1. tetragonal Pt9AgCu2 (space group P4/mmm): SOGGA density of states N(E) averaged over approximately E_F ± 0.4 eV 0.885 states/eV per atom